Simulation summary

AlN(0001) with 3/4 ML of F (1 ML = one per top-layer Al atom), surface Al atom (bonded to F and 3 N; 1.8 Å below the adsorbate-free surface's top heavy atom; Al-F 1.66 Å, Al-N 1.88 to 1.91 Å) beside intact adsorbed Hf(NMe2)4, θ = 1.00 nm⁻² by HSE06 ΔSCF on r2SCAN+rVV10 geometries (remark: its lab check passed, but had no case like this; the slab has an unscreened polarization field; partly dissociated, with a bond stretched by over 18%; the slab's own field lowers the top's lines by roughly 0.55 eV against the substrate's; a bond of the surface opens) => Al 2p3/2 binding energy shift relative to the substrate peak -0.38 eV
a-Al2O3 with OH coverage of 7.2 nm⁻², surface Al atom (bonded to 4 O; 3.0 Å below the adsorbate-free surface's top heavy atom) beside reacted Mo(NtBu)2(NMe2)2 (turned into C12H31MoN4 (with H from the slab, on O)), θ = 0.45 nm⁻² by HSE06 ΔSCF on r2SCAN+rVV10 geometries (remark: its lab check passed, but had no case like this; one small patch, and a learned potential made the glass; the surface is metastable, as it has a lower form; other products may be lower) => Al 2p3/2 binding energy shift relative to the substrate peak 0.15 eV